{"formula": "3C-SiC", "sg": "No. 216", "case": "nitrogen interstitial, 3C polytype, charge +2, spin 1/2, about C2v symmetry, nucleus: C with 4 Si at 1.84 to 1.90 Å, 3.66 Å from the atom with the most spin, mean of 4 alike", "xc": "HSE06 hybrid DFT", "isotropic ¹³C hyperfine coupling a [MHz]": 6.92, "axial ¹³C hyperfine coupling b (A∥ = a + 2b) [MHz]": 2.66, "net spin on the atom (in its Voronoi cell) [electrons]": 0.022, "net s spin on the atom (in its PAW sphere) [electrons]": 0.001, "net p spin on the atom (in its PAW sphere) [electrons]": 0.012}